DFT results

DFT-r2SCAN predicts that a film of Y3Si5 on GaSb (110) has a specific interfacial energy of -0.13 J/m^2.
DFT-r2SCAN gives Pt3V on amorphous SiO2 (remark: a learned potential made the glass) a WF_eff of 4.861 eV, a vacuum work function of the electrode cleaved from the insulator of 5.028 eV and a rigid work of separation of 0.511 J/m^2.
r2SCAN+rVV10 predicts that the PtS2 (0001)/LaOBr (001) interface has a work of interfacial separation of 0.24 J/m^2, a shortest nearest-neighbour distance across the interface of 3.60 Å and an interfacial dipole shift of 0.12 eV.
r2SCAN+rVV10 gives the WP2 (010)/CuGaS2 (101) interface a shortest nearest-neighbour distance across the interface of 2.17 Å and an interfacial dipole shift of 0.26 eV.